compound	space group	functional	density of electronic states g(E) within roughly 0.4 eV on either side of the Fermi level [states/eV per atom]
CaSi2	I4_1/amd	HSE06 hybrid DFT	0.231